Computed values

Compound; Case; Method; Remark; Result
Ir(111), with a quarter layer of O in fcc hollows (2×2); "surface O atom (bonded to Ir, and to C and Si of the adsorbate; 1.1 Å above the adsorbate-free surface's top heavy atom) beside reacted SiMe3(NMe2) (split into C4H12NSi (on Ir and O) and CH3 (on O)), coverage 0.98 per nm²"; r2SCAN+rVV10; other products may be lower; "bonded O–Ir distance 2.38 Å; r(O_surf–C_ads) 1.44 Å; r(O_surf–Si_ads) 1.67 Å"
clean Al(111); "surface Al atom (bonded to 8 Al, and to O of the adsorbate; level with the adsorbate-free surface's top heavy atom; one of 2 alike) beside the adsorbed product of the step MoO2Cl2 → MoOCl2* + O*, coverage 0.91 × 10¹⁴ cm⁻²"; r2SCAN on r2SCAN+rVV10 geometries; the product may have lower forms; "initial-state Bader charge of Al (no core hole) 0.69 e; net Bader charge of the core-ionized aluminum atom, core-hole charge included -0.56 e"
Zn in place of one Rh atom in the top plane of the stepped Rh(211) surface; -; BEEF-vdW on rescaled rev-vdW-DF2 geometries; the same calculation in rev-vdW-DF2 missed its lab check on pure metals; "substitution energy E_sub (Zn on the Rh site, elemental solid reference states) -1.34 eV; solute segregation energy (zero at the corresponding site 4.5 Å deep, negative where this site is more stable) -0.93 eV"
one additional Mo atom in an amorphous borosilicate network with four B atoms per 15 Si atoms; total cell charge 0, mean over cells of the lowest-energy site; r²SCAN; the glass is a bond-switching model; "QTAIM charge of Mo 1.01 e; net magnetic moment (spin) 4 μB"